{"compound": "H loss from adsorbed HCOOH to give HCOO* and H* on Rh(111) after preadsorption of 1.3 C5H5 per nm²", "system": "supercell area of 1.57 nm²", "method": "harmonic transition-state theory on optB88-vdW//rev-vdW-DF2", "remark": "the same calculation in rev-vdW-DF2 missed its lab check on clean surfaces' barriers; any barrier to entering the layer is left out", "base-10 logarithm of the reaction probability per incident gas molecule at 300 °C, if not blocked by the layer": 0.0}
{"compound": "monoclinic hafnium dioxide", "system": "pair made of substitutional yttrium on the hafnium site and a hydrogen interstitial defect, net spin moment: 1 μB for charge -1, 0 μB for charge -2, metastable defect configuration for charge -2", "method": "hybrid DFT (HSE06)", "remark": "one charge is never the lowest (negative U); the pair isn't bound at some charges; one charge would lose its carrier to a band; the host also self-traps holes; such energies were too low in their lab check", "classical (Franck-Condon) emission energy for radiative hole capture at charge -2 [eV]": 4.97}
{"compound": "pristine (0001) facet of α-phase Al2O3", "system": "F atom (bonded to S; F-S 1.54 Å) of intact adsorbed SF4, coverage 0.73 × 10¹⁴ cm⁻²", "method": "PBEsol ΔSCF on r²SCAN+rVV10 geometries", "remark": "its lab check passed, but had no case like this; partly dissociated, with a bond stretched by over 18%; at best metastable, as a reacted form is lower; less sure, as electrons probably drifted into a level that the hole pulls down", "binding energy Eb of the fluorine 1s level with respect to the vacuum level of the surface without adsorbates (calibrated to one measured line) [eV]": 693.62}
{"compound": "uncovered (111) face of copper", "system": "surface Cu atom (bonded to H and 9 Cu; 0.1 Å below the adsorbate-free surface's top heavy atom; one of 2 alike) beside the adsorbed product of the step SiH3(NiPr2) → SiH3* + NiPr2*, coverage 1.14 × 10¹⁴ cm⁻²", "method": "r²SCAN ΔSCF on r²SCAN+rVV10 geometries", "remark": "its lab check passed, but had no case like this; the product may have lower forms", "BE(Cu 2p3/2) relative to the Fermi edge with single-line experimental calibration [eV]": 932.68, "Cu 2p3/2 binding energy shift relative to the substrate peak [eV]": -0.12, "initial-state component of the Cu 2p3/2 binding energy shift with respect to the substrate line [eV]": -0.30, "relaxation contribution to the Cu 2p3/2 chemical shift with respect to the substrate peak [eV]": 0.18}
{"compound": "zinc at the (110) twist boundary (Σ3) of bcc molybdenum", "system": "Mo-site substitution, solute areal density 4.75 nm⁻²", "method": "DFT (r2SCAN)", "shortest Zn-Mo contact [Å]": 2.67, "nearest-neighbor Zn-Zn distance (shortest) [Å]": 2.73, "Bader charge qB of the Zn impurity [e]": -0.16, "grain boundary expansion relative to the clean boundary, measured along the boundary normal [Å]": -0.06}
{"compound": "(111) face of TiN with NH filling all positions of the missing next nitrogen layer", "system": "Si atom (in Cl3Si; bonded to 3 Cl, and to N of the surface) of the adsorbed product of the step N-H* + SiCl4 → N-SiCl3* + HCl, coverage 1.08 × 10¹⁴ cm⁻²", "method": "RPBE ΔSCF on r²SCAN+rVV10 geometries", "remark": "not checked against measurements; an idealized termination; the product may have lower forms", "work-function-corrected Si 2p3/2 binding energy shift vs. Si with 4 bonded Cl neighbours in SiCl4 vapour (Φ of the adsorbate-free surface added) [eV]": -4.86}
{"compound": "non-crystalline In–Ga–Zn oxide with [In]:[Ga]:[Zn] = 2:1:2", "system": "O atom (bonded to 1 In, 1 Ga and 1 Zn; 2.99 Å from the defect) at interstitial H (charge +1; as a hydroxyl; nearest metals Zn at 2.5 Å, Zn at 2.5 Å, Ga at 2.5 Å, In at 2.7 Å and In at 3.2 Å)", "method": "LAK on r²SCAN geometries", "remark": "such values missed their lab check; a learned potential made the glass", "¹⁷O quadrupole coupling constant (C_Q) [MHz]": 3.73}
{"compound": "monoclinic ZrO2", "space_group": "P21/c", "system": "Ca on Zr's site next to N on O's site, charge +2, spin 1/2, on the O site with 3 Zr at a mean 2.09 Å, about C1 symmetry, nucleus: Zr with 7 O at 2.04 to 2.49 Å, 3.41 Å from the atom with the most spin", "method": "PBEsol on HSE06 geometries", "quadrupolar coupling constant of ⁹¹Zr [MHz]": -43.5, "spin-up minus spin-down electron count in the atom's Voronoi cell [electrons]": 0.011}
{"compound": "initially clean Pd(100) after adsorption of 13.2 Cl atoms per nm²", "system": "1.21 nm² supercell", "method": "RPBE//r²SCAN+rVV10", "remark": "a rebuilt layer, which a real surface needn't reach; its electronic state is in doubt; r2SCAN+rVV10 missed its lab check on level shifts; r2SCAN+rVV10's magnetism here may be an artefact", "Φ [eV]": 5.76, "change in work function from the unmodified surface [eV]": 0.86}
{"compound": "ordered Hf0.5Zr0.5O2", "space_group": "Pc, No. 7", "system": "pair made of substitutional scandium on the hafnium site and a vacancy on the oxygen sublattice, at an O site coordinated by 2 Hf and 2 Zr (mean distance 2.19 Å), magnetic moment 0 μB in charge state -1 and 1 μB in charge state -2", "method": "hybrid DFT (HSE06)", "remark": "the pair isn't bound at some charges; the host also self-traps holes; such values missed their lab check", "FWHM at 0 K of the luminescence from hole capture by a centre of charge -2 [eV]": 0.49}
{"compound": "substitutional carbon (C_O) with additional hydrogen near the a-SiO2/a-InGaZnO4 heterointerface", "system": "distance from interface 1 into the amorphous InGaZnO4: 4.0 Å", "method": "hybrid DFT (HSE06)", "remark": "one site in one model; a metastable level; the glass itself may hold the carrier; the passivant doesn't stay bonded at the defect; includes a wider rearrangement of the stack; an unsure charge correction; its depth differs with its charge; this method missed its lab check", "+6/+5 trap level above the valence band edge of amorphous InGaZnO4 [eV]": 0.80}
{"compound": "amorphous Si3N4 surface terminated with 4.3 NH2 and 4.3 NH per nm²", "system": "etch step (*N)2Si(OH)2 + H2O(g) + H2O(g) → (*N)Si(OH)3 + *NH + H2O(g) (H2O breaking the Si-N back bond, with a second H2O as the proton's relay; once the site has reacted with 1 H2O), Si site with initial bond lengths Si-O 1.63, 1.66 Å and Si-N 1.75, 1.79 Å, breaking the 1.75 Å bond, 1.16 nm² cell", "method": "r²SCAN+rVV10", "remark": "its edge-sharing tetrahedra may be unusually reactive; one patch of a glass that a learned potential made; one site of one small amorphous model; the surface is metastable, as it has a lower form", "length of the new silicon–oxygen bond in the reaction product [Å]": 1.68, "length of the new nitrogen–hydrogen bond in the reaction product [Å]": 1.02}
{"compound": "(Zn, Hf) co-doped layered hexagonal AlN with 8.33% Zn and 8.33% Hf on the cation sites, layers held flat", "system": "film constrained in plane to the (0001) net of the wurtzite phase, equibiaxial strain +1%, alloy modeled by one Al40Zn4Hf4N48 SQS", "method": "r²SCAN+rVV10", "average AIM (Bader) charge of Al [e]": 2.52, "average AIM (Bader) charge of Zn [e]": 1.13, "average AIM (Bader) charge of Hf [e]": 2.33, "average AIM (Bader) charge of N [e]": -2.39}
{"compound": "non-polar orthorhombic (Pbcn) HfO2 with Y on 3.12% of the cation sites and V on 3.12% of the cation sites", "system": "stress-free, one quasi-random Hf30YVO64 cell", "method": "r²SCAN+rVV10", "average AIM (Bader) charge of Y [e]": 2.26, "average AIM (Bader) charge of Hf [e]": 2.74, "average AIM (Bader) charge of V [e]": 2.39, "average AIM (Bader) charge of O [e]": -1.36}
{"compound": "non-crystalline In–Ga–Zn oxide with [In]:[Ga]:[Zn] = 10:1:1", "system": "O atom (of a hydroxyl; neighbours Zn at 2.05 Å (which has 5 O), In at 2.26 Å (6 O), In at 2.27 Å (6 O); H at 0.968 Å; 0.97 Å from the defect) at interstitial H (charge +1; as a hydroxyl; nearest metals Zn at 2.5 Å, In at 2.7 Å, In at 2.8 Å, In at 2.8 Å and In at 3.4 Å), broadening width 1 eV, energies corrected to reproduce the experimental peak in ZnO", "method": "LAK with a full core hole on r²SCAN geometries", "remark": "not checked against measurements; a learned potential made the glass", "O K-edge absorption intensity at the top of peak 1 of 2 (as a cross section) [Mb]": 1.24, "O K-edge XAS intensity at the top of peak 2 of 2 (as a cross section) [Mb]": 0.76}
{"compound": "Al2O3 on 4H-SiC(0001)", "system": "O atom (bonded to 3 Al at 1.78 to 2.08 Å; 1.9 Å from the defect's centre; 2.5 Å into the amorphous Al2O3 from the interface at the C face (000-1) of 4H-SiC) at an O vacancy (charge +2; 2.1 Å into the amorphous Al2O3 from the interface at the C face (000-1) of 4H-SiC) in a stack", "method": "r²SCAN ΔSCF on HSE06 geometries", "remark": "atoms' shifts narrowly missed their lab check; one small model of the interface; includes a wider rearrangement of the stack", "core-level shift (CLS) of O 1s from its mean binding energy inside the pristine (defect-free) amorphous Al2O3 [eV]": 0.22}
{"compound": "gallium monophosphide (GaP)", "space_group": "F-43m, No. 216", "system": "primary Ga recoil, primary knock-on atom with 4 bonds to P, given 14.3 eV of kinetic energy roughly 3° from [110], 38° from head-on with a bonded neighbor, aimed 0.2 Å wide of the Ga atom 3.9 Å ahead, one 144-atom simulation at 0 K", "method": "r²SCAN molecular dynamics", "E_pot(t = 6.61 fs) − E_pot(perfect crystal) [eV]": 0.91, "E_pot(t = 8.46 fs) − E_pot(perfect crystal) [eV]": 1.46, "E_pot(t = 12.3 fs) − E_pot(perfect crystal) [eV]": 2.67, "E_pot(t = 18.58 fs) − E_pot(perfect crystal) [eV]": 3.55, "E_pot(t = 25.54 fs) − E_pot(perfect crystal) [eV]": 3.82, "E_pot(t = 38.59 fs) − E_pot(perfect crystal) [eV]": 6.33}
{"compound": "the reaction AlH3(N(CH3)3)* → AlH2(N(CH3)3)* + H* on Al/Ir-terminated IrAl(110) precovered with 9.8 F per nm²", "system": "1.02 nm² cell", "method": "rev-vdW-DF2", "remark": "this method missed its lab check on clean surfaces' barriers; the layer has a lower arrangement that the search missed; the surface itself rearranges; counts from the reactant's rearranged layer; the top may be too high, as its layer is in a higher form than the reactant's; the search may have missed a lower arrangement of the layer; may include a further rebuilding of the surface", "transition-state energy referenced to the vapour-phase reactant [eV]": -4.52}
{"compound": "gas-phase dissociation SbMe2(OSiMe3) → SbMe2 + OSiMe3", "method": "CCSD(T)//ωB97X-D3(BJ)", "remark": "not checked against measurements", "bond dissociation energy at 0 K [eV]": 3.84}
{"compound": "Zn2SnO4 (P4122) with Si on 6.25% of the Sn sites (7.7×10²⁰ cm⁻³)", "system": "periodic array of neutral dopants, at the undoped r2SCAN lattice, no spin-orbit coupling", "method": "DFT (r2SCAN)", "remark": "not checked against measurements", "conduction band velocity renormalization v/v_undoped at the nominal Fermi level for one electron per dopant (corrected for Brillouin-zone folding)": 0.99, "spectral weight of the unfolded conduction band at the level corresponding to one electron per dopant [%]": 99, "proportion of conduction-band wavefunction weight on Si sites at EF assuming one electron per dopant [%]": 0.4, "contribution of the replaced host atom to the conduction band before doping, at the Fermi level for one electron per dopant [%]": 1.3}
{"compound": "Mo-Al compound Mo3Al", "space_group": "Pm-3n, No. 223", "system": "vacancy-assisted silver migration, substitutional on the Mo site, paired with a Mo vacancy, chemical potentials limited by the elemental phases or spontaneous vacancy formation, competing compounds neglected", "method": "optB86b-vdW on r²SCAN geometries", "remark": "the same calculation in r2SCAN missed its lab check; an upper bound; diffusion in real samples may be far faster", "Mo-rich activation energy for diffusion via equilibrium vacancies [eV]": 5.42, "Al-rich activation energy for diffusion via equilibrium vacancies [eV]": 5.12}
{"compound": "N-for-O substitution in amorphous Ga-Zn oxide with 2 Ga to every 1 Zn", "method": "hybrid DFT (HSE06)", "remark": "a learned potential made the glass; not checked against measurements, and a related check on crystals missed", "σ(ΔE_rxn) over sites for filling V_O from ½N2 (q = 0 → -1, EF = EC) [eV]": 0.53, "σ(ΔE_rxn) over sites for filling V_O from ½N2 (q = +2 → -1, EF = EC) [eV]": 0.80}
{"compound": "aluminium arsenide (AlAs)", "space_group": "F-43m, No. 216", "system": "Fe_Al at the Al core of the 90° Shockley partial dislocation, Burgers vector 1/6⟨112⟩, line along ⟨110⟩, glide plane (111), core structure: glide set, with the double-period reconstruction, one defect per 16.1 Å of line", "method": "HSE06 on r²SCAN geometries", "remark": "the same calculation in r2SCAN missed its lab check in Si; includes the potential of a charged line, which depends on the cell", "binding energy to the dislocation (positive = attractive) at a Fermi level 0.94 eV above the VBM [eV]": 0.96, "binding energy to the dislocation (positive = attractive) at a Fermi level 1.68 eV above the VBM [eV]": 0.06}
{"compound": "indium gallium zinc oxide (InGaZnO4)", "space_group": "P2/m, No. 10", "system": "pair made of substitutional tungsten on the indium site and a zinc antisite on the gallium site, Ga and Zn ordered in rows, charge 0, spin 1, on the In site with 6 O at a mean 2.19 Å, about Cs symmetry, nucleus: In with 6 O at 2.14 to 2.21 Å, 3.32 Å from the atom with the most spin, mean of 2 alike", "method": "hybrid DFT (HSE06)", "remark": "sensitive to the k-mesh", "quadrupolar coupling constant CQ of ¹¹⁵In [MHz]": 158, "asymmetry parameter η": 0.53, "spin-up minus spin-down electron count in the atom's Voronoi cell [electrons]": 0.020, "site-projected net spin of s character (PAW sphere) [electrons]": 0.019, "atomic p spin population ρp (PAW sphere) [electrons]": 0.005, "integrated d spin density inside the atomic PAW sphere [electrons]": 0.001}
{"compound": "V_Si near the SiO2/Si0.5Ge0.5(001) interface (Si0.5Ge0.5 pseudomorphic to Si)", "system": "4.9 Å from interface 1 on the Si0.5Ge0.5 side, at a site with 2 Ge and 2 Si nearest neighbours", "method": "TASK", "remark": "one site in one model; shallow levels aren't counted; a nearby site is lower; a lower state of another sort isn't counted; a broken-symmetry spin state", "equilibrium charge state with EF = E_VBM of Si0.5Ge0.5 [e]": 0.00, "stable charge state for the Fermi level at the Si0.5Ge0.5 conduction band minimum [e]": -2}
{"compound": "4H-SiC", "space_group": "P63mc", "system": "Si on C's site next to Ti on Si's site, in its lowest form at each charge", "method": "DFT (r2SCAN)", "remark": "not checked against measurements", "minimum principal component of the elastic dipole tensor for q = 0 (positive = expansive) [eV]": 14.6, "intermediate principal elastic dipole component, charge 0 (sign convention: positive = expansive) [eV]": 33.1, "largest principal value of the elastic dipole tensor in charge state 0 (positive for lattice expansion) [eV]": 33.1}
{"compound": "indium gallium oxide (amorphous, 1 In per 2 Ga)", "system": "O atom (neighbours Ga at 1.81 Å (which has 4 O), In at 2.10 Å (6 O), In at 2.11 Å (6 O); 3.83 Å from the defect) at an O vacancy (charge +2; the missing O was bonded to 1 In and 2 Ga; nearest metals Ga at 1.8 Å, Ga at 2.2 Å, In at 2.7 Å, Ga at 3.5 Å and Ga at 3.5 Å), broadening width 1 eV, energies corrected to reproduce the experimental peak in ZnO", "method": "r²SCAN with a full core hole", "remark": "such values missed their lab check; a learned potential made the glass; includes a lasting rearrangement of the glass", "rising-edge energy at 0.25 Mb in the O K-edge absorption spectrum [eV]": 532.07, "centroid energy of the O K-edge absorption spectrum between 528 and 548 eV [eV]": 538.47, "oxygen K-edge absorption peak energy (1st of 2 peaks) [eV]": 534.1, "energy of the 2nd of 2 maxima in the oxygen K-edge X-ray absorption spectrum [eV]": 538.3}
{"compound": "the reaction SiH4* + F* → SiH3* + HF* on Si-terminated tetragonal WSi2(112) precovered with 16.9 F per nm²", "system": "1.24 nm² cell", "method": "optB88-vdW//rev-vdW-DF2", "remark": "the same calculation in rev-vdW-DF2 missed its lab check on clean surfaces' barriers; the layer has a lower arrangement that the search missed; the surface itself rearranges; the layer rearranges into a higher form than its reference, and a lower one may exist; may include a further rebuilding of the surface", "transition-state destabilization relative to the clean surface, both energies referenced to the gas (positive = less stable) [eV]": 1.53}
{"compound": "reaction of the HF2⁻ anion with SiH2(GeH3)–GeH3 (model compound for SiGe) that cleaves the Si–Ge linkage in water", "system": "associative attack at 1 molar etchant, with 4 more water molecules included explicitly", "method": "ωB97M-V/SMD//B3LYP-D4", "remark": "this method missed its lab check; no saddle was found, so a constrained structure stands in for it; in ωB97M-V/SMD it lies below a neighboring minimum, so is no barrier from that side", "relative free energy of TS2 at 25 °C (Si-Ge cleavage, separated reactants taken as zero) [kJ/mol]": 73.9}
{"compound": "non-crystalline In–Ga–Zn oxide with [In]:[Ga]:[Zn] = 3:1:2", "system": "O atom (bonded to 3 In; 3.22 Å from the defect) at interstitial H (charge -1; as H on metal; nearest metals Zn at 1.7 Å, In at 1.8 Å, In at 2.8 Å, In at 2.8 Å and Ga at 3.4 Å)", "method": "HSE06 on r²SCAN geometries", "remark": "such values missed their lab check; a learned potential made the glass; usually not the lowest form at this charge", "¹⁷O quadrupole coupling constant (C_Q) [MHz]": 4.87}
{"compound": "lone Au adatom at a step of Ta(110) whose edge runs along a close-packed row", "method": "RPBE", "remark": "the same calculation in r2SCAN+rVV10 missed its lab check on barriers", "activation energy for adatom hopping on the upper terrace [eV]": 0.349, "step-edge diffusion barrier (hopping along the step's foot) [eV]": 0.348, "interlayer hopping barrier Ea, upper step edge → lower terrace [eV]": 0.279, "saddle-point energy for hopping down the step relative to the terrace-diffusion saddle point [eV]": 0.094, "step-down diffusion barrier via atomic exchange, relative to the upper-edge site [eV]": 0.994, "Ehrlich–Schwöbel barrier via atomic exchange (saddle-point energy at the step minus that on the terrace) [eV]": 0.810}
{"compound": "an O vacancy with added N near the interface of amorphous HfO2 on amorphous InGa3Zn2O8", "system": "0.7 Å into the amorphous InGa3Zn2O8 from interface 1", "method": "hybrid DFT (HSE06)", "remark": "one site in one model; a metastable level; the glass itself may hold the carrier; includes a wider rearrangement of the stack; an unsure charge correction; this method missed its lab check", "+5/+4 trap level above the valence band edge of amorphous InGa3Zn2O8 [eV]": 2.67}